Calculated properties

[RPBE//PBE0-D3(BJ)] gas-phase reaction CH3CH(CH3)CH3 → CH3C(CH2)CH3 + H2 (remark: not checked against measurements): reaction enthalpy at 298 K = 97.9 kJ/mol
[HSE06 on r²SCAN geometries] a-InGaZnO₄ cooled at a rate of 270 × 10¹² K/s, Zn atom (bonded to 3 O; 3.20 Å from the defect) at interstitial H (charge -1; as H on metal; nearest metals In at 1.8 Å, Zn at 2.0 Å, Zn at 2.5 Å, Ga at 3.2 Å and Zn at 3.2 Å) (remark: such values missed their lab check; a learned potential made the glass; usually not the lowest form at this charge; includes a lasting rearrangement of the glass): quadrupole coupling C_Q of ⁶⁷Zn = 47.5 MHz
[r²SCAN+rVV10 on rescaled rev-vdW-DF2 geometries] H_Ti defect 4.7 Å beneath the Si-terminated (111) surface of C54-TiSi₂, axes a < b < c, H sits at the side of the vacancy, whose formation is included (remark: the same calculation in rev-vdW-DF2 missed its lab check on pure metals; the clean surface is partly reconstructed): substitution energy (H taken from gaseous ½ H2, Ti returned to solid Ti) = 4.12 eV
[B2GP-PLYP-D3(BJ)//ωB97X-D3(BJ)] gaseous GeHI3, name: triiodogermane (remark: not checked against measurements): adiabatic ionization energy (the cation is rearranged) = 9.09 eV, adiabatic electron affinity = 2.05 eV
[PBE0-D3(BJ)//ωB97X-D3(BJ)] the gas-phase dissociative electron attachment e⁻ + SiMeBr → SiBr + CH3⁻ (remark: not checked against measurements): thermochemical threshold energy at 0 K = 3.08 eV
[binary-encounter-Bethe (BEB) theory on Hartree-Fock orbitals with an ωB97M-V threshold] gaseous GaO(OH), name: hydroxooxogallium (remark: not checked against measurements): peak total electron-impact ionization cross section = 6.39 Å², electron energy at the peak of the ionization cross section = 91 eV
[HSE06 on r²SCAN geometries] amorphous In-Ga-Zn oxide (In:Ga:Zn = 3:1:2), H atom (neighbours Zn at 1.63 Å (which has 3 O), Ga at 1.91 Å (4 O), In at 2.33 Å (3 O); nearest O at 2.43 and 2.56 Å) at an O vacancy holding one H (charge -1; as H on metal; the missing O was bonded to 2 In, 1 Ga and 1 Zn; nearest metals Zn at 1.9 Å, Ga at 2.0 Å, In at 2.1 Å, In at 2.4 Å and Ga at 3.4 Å) (remark: such values missed their lab check, which had only other elements; a learned potential made the glass; it may ionize in a larger cell; metals trap two of the electrons, and in HSE06 such forms are almost never as stable as charge +1): quadrupole coupling C_Q of ²H = 0.052 MHz, field-gradient asymmetry η = 0.72
[transition-state theory on rev-vdW-DF2//r²SCAN+rVV10] hydroxylated monoclinic ZrO₂(1̄11) facet bearing 4.5 bridging OH groups per square nanometer, HfCl4 adsorbed on a full inhibitor layer of acetylacetone (enol) (bound by Hacac + OH* → C5H7O2* + H2O; 3.0 per nm²), supercell area 1.33 nm², p_gas = 10 Pa (remark: not checked against measurements; the adsorbed precursor has a lower state, perhaps behind a barrier; with estimated vibrations): log10 of the equilibrium fractional coverage by the intact molecule, ignoring reactions (250 °C) = -10.4
[transition-state theory on ωB97M-V//PBE0-D3(BJ)] gas-phase reaction GaH2(NiPr2) → GaH2(NHiPr) + propene (remark: not checked against measurements): log10 of the high-pressure rate constant in s⁻¹ (200 °C) = -18.6, log10 of the high-pressure rate constant in s⁻¹ (300 °C) = -12.9, log10 of the high-pressure rate constant in s⁻¹ (400 °C) = -9.0
[optB88-vdW//r²SCAN+rVV10] clean (110) facet of Cu, reaction H2 → H* + H*, cell footprint 1.08 nm² (remark: not checked against measurements): reaction energy (from the separated reactants to the adsorbed products) = -0.25 eV
[HSE06 on r²SCAN+rVV10 geometries] Hf in place of Al at the 180° domain wall on (21-30) in wurtzite AlN, an IDB* with a kink every 2½ cells, whose step moves those kinks, at +2% biaxial strain across the polar axis, charge +1, one defect per 82 Å² of wall (remark: not checked against measurements; uncorrected for its images' field, which can attract the wall): binding energy to the wall (positive if they attract) = 0.106 eV, size of its energy difference between the two domains = 0.000 eV
[transition-state theory on r²SCAN+rVV10 (no better than guessing on published processes)] Mo(110) (clean) vs. a-SiO₂ (4.1 OH nm⁻²), initial uptake of bis(tert-butylimido)bis(dimethylamido)molybdenum after the inhibitor acetic acid (100 Pa; a layer with a one-molecule gap in each cell wherever it stays), gas-phase precursor at a pressure of 10 Pa (remark: this method missed its lab check on sticking probabilities; first steps on ideal surfaces, not a film's selectivity; one patch of a glass that a learned potential made; the slab has a lower form; this approach missed its lab check on selectivity; uptake on SiO2 is rough): log10 of the uptake rate on Mo(110) over that on SiO2 (150 °C) = -13.4
[r²SCAN+rVV10//rev-vdW-DF2] reaction Al(acac)(CH3)2* → Al(CH3)2* + acac* on Mo(321), acac: acetylacetonate (remark: the same calculation in rev-vdW-DF2 missed its lab check; the barrier may be far too high, as the path may not begin at the reactant's lowest pose): activation barrier from the adsorbed reactant = 1.03 eV, energy of the transition state relative to the gas-phase reactant = -3.09 eV
[RPBE] NbRh (Pmma) (remark: not checked against measurements; the lattice has imaginary phonons at 295 K in one or more functionals): Fermi surface area summed over both spins = 37.2 Å⁻², mean Fermi velocity = 4.60 ×10⁵ m/s, density of states at the Fermi level = 0.904 states/(eV atom)
[binary-encounter-Bethe (BEB) theory on Hartree-Fock orbitals with an ωB97M-V threshold] gaseous SnH, name: tin monohydride (remark: not checked against measurements): total electron-impact ionization cross section at 50 eV = 5.85 Å², total electron-impact ionization cross section at 70 eV = 5.44 Å², total electron-impact ionization cross section at 100 eV = 4.75 Å², total electron-impact ionization cross section at 200 eV = 3.25 Å², total electron-impact ionization cross section at 500 eV = 1.70 Å², total electron-impact ionization cross section at 1000 eV = 0.986 Å²
[LAK ΔSCF on r²SCAN geometries] amorphous In-Ga-Zn oxide (In:Ga:Zn = 2:2:1), O atom (neighbours Ga at 1.82 Å (which has 4 O), Ga at 1.86 Å (4 O), In at 2.16 Å (4 O); 2.82 Å from the defect) at interstitial H (charge -1; as H on metal; nearest metals In at 1.7 Å, Ga at 2.5 Å, Ga at 2.6 Å, Zn at 3.2 Å and Ga at 3.3 Å) (remark: not checked against measurements; a learned potential made the glass; usually not the lowest form at this charge; includes a lasting rearrangement of the glass; without the cell's charged background, about 0.2 eV higher per unit of positive charge): core-level O 1s binding-energy shift (relative to its element's mean in the defect-free film) = 0.01 eV